{"compound": "gas-phase dissociation SiPh(OMe)2⁺ → SiPh(OMe) + OCH3⁺ (rearranged)", "method": "ωB97M-V//ωB97X-D3(BJ)", "remark": "not checked against measurements", "dissociation energy (T = 0 K) [eV]": 4.67}